With HSE06 on r2SCAN geometries, we obtain for an extra Mg atom in amorphous SiOₓ with x = 1.5 (charge 0, mean over cells) (remark: not checked against measurements; the glass is a bond-switching model; charge or spin leaves the guest in some cells; an electronic state is unsure; a lower path may be missing) a migration barrier over 10 Å from the lowest-energy site of 2.69 eV.
Calculations on an O atom (bonded to 2 Ga and 1 Zn; 3.99 Å from the defect) at an O vacancy holding one H (charge +1; as H on metal; the missing O was bonded to 3 Ga; nearest metals Ga at 1.7 Å, Ga at 1.9 Å, Ga at 2.0 Å, Zn at 3.5 Å and Zn at 3.5 Å) in amorphous In-Ga-Zn oxide (In:Ga:Zn = 1:3:2) with r2SCAN (remark: not checked against measurements; a learned potential made the glass; without the cell's charged background, about 0.2 eV higher per unit of positive charge; with the core hole its sign may differ) yield an O 1s XPS binding energy shift (initial-state approximation) referenced to the mean of all O sites in the defect-free film of 0.18 eV and a defect-induced initial-state shift in the O 1s binding energy of the same atom of 0.00 eV.
With ωB97M-V//ωB97X-D3(BJ), we obtain for the gas-phase dissociative ionization e⁻ + YH(NHMe)2 → YH(NHMe) + NHMe⁺ (rearranged) + 2 e⁻ (remark: not checked against measurements) a thermochemical threshold Eth(0 K) of 9.91 eV.
Calculations on the reaction O-H* + SiMe3(NMe2) → O-SiMe3* + HNMe2 (SiMe3(NMe2) = (dimethylamino)trimethylsilane) on 4H-SiC(0001) surface with one OH group bonded to each topmost Si (A = 0.98 nm² per cell) with ωB97M-V//r2SCAN+rVV10 (remark: r2SCAN+rVV10 missed its lab check on barriers; a higher saddle may lie on the way; on the hexagonally stacked one of this polytype's two terraces) yield a reaction barrier from the adsorbed state of 1.61 eV and an apparent barrier (transition state vs. separated reactants) of 0.92 eV.
Calculations on CH4(ads) on Al3Sc(111) with Al/Sc termination with rev-vdW-DF2 yield a d_C–H of the adsorbed species of 1.10 Å.
With r2SCAN with half a core hole, we obtain for an O atom (neighbours In at 2.03 Å (which has 6 O), In at 2.04 Å (5 O), In at 2.19 Å (5 O)) in amorphous InGaZnO4 of low density (5.53 g/cm³) (defect-free, quenched sample 4, 1 eV broadening, energy scale calibrated to ZnO's measured peak) (remark: such values missed their lab check; a learned potential made the glass) an O K-edge XANES onset energy at σ = 0.25 Mb of 530.77 eV, a center of gravity of the O K-edge absorption from 528 to 548 eV of 538.42 eV, an O K-edge XANES peak energy (peak 1 of 5) of 532.9 eV, an energy position of oxygen K-edge XANES peak 2 of 5 of 536.7 eV, an energy of the 3rd of 5 absorption maxima at the oxygen K edge of 539.3 eV and a 4th peak energy in O K-XANES (of 5 peaks) of 540.8 eV.
With DD-r2SCAN, we obtain for C at the O position in baddeleyite-type hafnium dioxide (at the O site with 4 Hf neighbors (average distance 2.20 Å), spin moment 1 μB in the +1 charge state and 0 μB in the 0 charge state, with the +1 charge state in a metastable structure) (remark: one charge is never the lowest (negative U); such values missed their lab check) a full width at half maximum of the emission band at 0 K for electron capture at charge +1 of 0.53 eV.
With PBE0-D3(BJ) on r2SCAN+rVV10 geometries, we obtain for the reaction Y-O + H2O → Y-OH + H-O of one molecule with one Y-O bond in amorphous Y2Si2O7 network (arithmetic mean across 3 typical bonds) (remark: the same calculation in r2SCAN+rVV10 missed its lab check on reaction energies; a learned potential made the glass; the search is unsure in glasses with a metal; many such bonds gave no path; at some sites the attacked bond doesn't fully break) an energy change on reaction, starting from the free gas and the gas-free glass (negative when favoured) of 0.17 eV.
Calculations on interstitial F in B4C (Cm) (with the pure elements as reservoirs) with rev-vdW-DF2 with HSE06 band edges (remark: a lower state may be missing; not checked against measurements) yield a defect formation energy at mid-gap of 0.47 eV and a favoured charge state with the Fermi energy at the middle of the band gap of 1 e.
Calculations on orthorhombic Ca7Tl3N2 (Cmmm, #65) (r²SCAN geometry, c < a < b setting) with r2SCAN + SOC yield a Sharvin conductance per unit area through the (001) plane of 0.377 ×10¹⁵ S/m², a Sharvin conductance per unit area through the (100) plane of 0.244 ×10¹⁵ S/m², a Sharvin conductance per unit area through the (010) plane of 0.109 ×10¹⁵ S/m², a Sharvin conductance per unit area through the (110) plane of 0.241 ×10¹⁵ S/m², a Sharvin conductance per unit area through the (101) plane of 0.338 ×10¹⁵ S/m² and a Sharvin conductance per unit area through the (011) plane of 0.371 ×10¹⁵ S/m².
With r2SCAN, we obtain for tetragonal (P42/nmc) ZrO2 with Sr on 6.25% of the cation sites and compensating vacancies on 3.12% of the O sites (clamped to the polar phase's (001) plane at -2% biaxial strain, in its own lowest orientation, one quasi-random Zr30Sr2O62 cell) (remark: not checked against measurements) a shortest lattice parameter of the pseudocubic cell of 4.977 Å, an intermediate-length cell edge in the pseudocubic setting of 5.182 Å and a longest pseudocubic lattice constant of 5.203 Å.
Calculations on an O atom (neighbours In at 2.07 Å (which has 5 O), In at 2.15 Å (6 O), In at 2.17 Å (5 O)) in amorphous 2:1:1 indium-gallium-zinc oxide (quenched structure 2, no defects, broadening of 1 eV, energy axis shifted so the ZnO peak matches experiment) with r2SCAN with half a core hole (remark: such values missed their lab check; a learned potential made the glass) yield an O K-edge XANES onset energy at σ = 0.25 Mb of 530.99 eV, a center of gravity of the O K-edge absorption from 528 to 548 eV of 538.22 eV, an O K-edge XANES peak energy (peak 1 of 3) of 533.5 eV, an energy position of oxygen K-edge XANES peak 2 of 3 of 538.5 eV and an energy of the 3rd of 3 absorption maxima at the oxygen K edge of 543.3 eV.